1. Au3Pd electrode on a-HfO2: r²SCAN (remark: a learned potential made the glass; this method failed a lab check: effective work function on HfO₂) eWF 5.009 eV
2. AgZr electrode on a-Al2O3: r²SCAN (remark: a learned potential made the glass; this method failed a lab check: effective work function on HfO₂) eWF 3.837 eV
3. largely disordered Ru3Sr electrode on a-Al2O3, with 7 interfacial O atoms per nm²: r²SCAN (remark: a learned potential made the glass; this method failed its lab check) eWF 3.570 eV
4. HfRu electrode on a-ZrO2: r²SCAN (remark: a learned potential made the glass; this method failed a lab check: effective work function on HfO₂) eWF 3.870 eV
5. largely disordered HfPt on amorphous HfSiO4 with 7 O/nm² between them: r²SCAN (remark: a learned potential made the glass; this method failed its lab check) eWF 4.214 eV
6. crystalline HfTiC2 electrode on a-HfO2: r²SCAN (remark: a learned potential made the glass; this method failed its lab check) eWF 4.673 eV
7. crystalline NbScC2 on amorphous HfO2 with 2 O/nm² between them: r²SCAN (remark: a learned potential made the glass; this method failed its lab check) eWF 3.468 eV
8. crystalline HfNbC2 electrode on a-ZrO2, with 2 interfacial O atoms per nm²: r²SCAN (remark: a learned potential made the glass; this method failed its lab check) eWF 4.835 eV
9. HfV electrode on a-HfO2: r²SCAN (remark: a learned potential made the glass; this method failed a lab check: effective work function on HfO₂) eWF 3.623 eV
10. crystalline TaZrN2 electrode on a-HfSiO4, with 7 interfacial O atoms per nm²: r²SCAN (remark: a learned potential made the glass; this method failed its lab check) eWF 4.620 eV
11. ReZn on amorphous HfO2: r²SCAN (remark: a learned potential made the glass; this method failed a lab check: effective work function on HfO₂) eWF 3.785 eV
12. Pt3Ir electrode on a-SiO2: r²SCAN (remark: a learned potential made the glass) eWF 5.147 eV, electrode work function (WF) after interface cleavage 5.374 eV, work of separation with slabs frozen at the interface geometry 0.464 J/m2
13. crystalline Mo3ZrN4 electrode on a-ZrO2, with 7 interfacial O atoms per nm²: r²SCAN (remark: a learned potential made the glass; this method failed its lab check) eWF 3.816 eV
14. Nb3Sc electrode on a-SiO2: r²SCAN (remark: a learned potential made the glass) eWF 3.572 eV, electrode work function (WF) after interface cleavage 3.206 eV
15. CrFe on amorphous ZrO2: r²SCAN (remark: a learned potential made the glass; this method failed a lab check: effective work function on HfO₂) eWF 4.255 eV
16. crystalline HfV electrode on a-HfSiO4, with 2 interfacial O atoms per nm²: r²SCAN (remark: a learned potential made the glass; this method failed its lab check) eWF 3.924 eV
17. crystalline Ta3Pt electrode on a-HfSiO4, with 4.5 interfacial O atoms per nm²: r²SCAN (remark: a learned potential made the glass; this method failed its lab check) eWF 4.409 eV
18. crystalline TaWN2 electrode on a-HfO2, with 4.5 interfacial O atoms per nm²: r²SCAN (remark: a learned potential made the glass; this method failed its lab check) eWF 4.690 eV
19. CuMo electrode on a-Al2O3: r²SCAN (remark: a learned potential made the glass; this method failed a lab check: effective work function on HfO₂) eWF 3.948 eV
20. Mo3Lu electrode on a-SiO2: r²SCAN (remark: a learned potential made the glass) eWF 3.535 eV, electrode work function (WF) after interface cleavage 3.060 eV, work of separation with slabs frozen at the interface geometry 2.333 J/m2
21. largely disordered Ir3Pb electrode on a-ZrO2, with 4.5 interfacial O atoms per nm²: r²SCAN (remark: a learned potential made the glass; this method failed its lab check) eWF 5.013 eV
22. crystalline TaZr electrode on a-HfSiO4, with 2 interfacial O atoms per nm²: r²SCAN (remark: a learned potential made the glass; this method failed its lab check) eWF 4.029 eV
23. crystalline Zr3WN4 electrode on a-HfSiO4, with 2 interfacial O atoms per nm²: r²SCAN (remark: a learned potential made the glass; this method failed its lab check) eWF 4.271 eV
24. crystalline NbZrN2 on amorphous ZrO2 with 2 O/nm² between them: r²SCAN (remark: a learned potential made the glass; this method failed its lab check) eWF 4.004 eV
25. crystalline CdTi electrode on a-Al2O3: r²SCAN (remark: a learned potential made the glass; this method failed its lab check) eWF 3.644 eV
26. crystalline HfTiN2 electrode on a-HfSiO4, with 4.5 interfacial O atoms per nm²: r²SCAN (remark: a learned potential made the glass; this method failed its lab check) eWF 4.659 eV
27. Ir3Sc electrode on a-HfSiO4: r²SCAN (remark: a learned potential made the glass; this method failed a lab check: effective work function on HfO₂) eWF 4.331 eV
28. crystalline Mo3Ru electrode on a-HfO2, with 2 interfacial O atoms per nm²: r²SCAN (remark: a learned potential made the glass; this method failed its lab check) eWF 4.426 eV
29. crystalline MoAlN2 on amorphous HfSiO4 with 4.5 O/nm² between them: r²SCAN (remark: a learned potential made the glass; this method failed its lab check) eWF 5.169 eV
30. Mn electrode on a-HfO2: r²SCAN (remark: a learned potential made the glass; this method failed a lab check: effective work function on HfO₂) eWF 4.040 eV
31. Zr3Sc electrode on a-ZrO2: r²SCAN (remark: a learned potential made the glass; this method failed a lab check: effective work function on HfO₂) eWF 3.663 eV
32. Zr3Os on amorphous ZrO2: r²SCAN (remark: a learned potential made the glass; this method failed a lab check: effective work function on HfO₂) eWF 3.690 eV